Calculations on an O vacancy holding one H in amorphous In-Nb oxide (In:Nb = 5:1) (mean over sites) with HSE06 (relaxed in HSE06) (remark: a learned potential made the glass; not checked against measurements) yield an energy change per H on filling the vacancy from H2 gas (negative if energy is released), charge state 0 when empty and +1 when filled, E_F = E_C of -0.15 eV and an energy change per H on filling the vacancy from H2 gas (negative if energy is released), charge state +2 when empty and +1 when filled, E_F = E_C of -0.06 eV. With hybrid DFT (HSE06), we obtain for an O vacancy filled by one H in amorphous In2O3 (150-atom simulation cells) (mean over sites) (remark: a learned potential made the glass; not checked against measurements) an energy change per H on filling the vacancy from H2 gas (negative if energy is released), charge state 0 when empty and +1 when filled, E_F = E_C of -0.86 eV and an energy change per H on filling the vacancy from H2 gas (negative if energy is released), charge state +2 when empty and +1 when filled, E_F = E_C of 0.51 eV.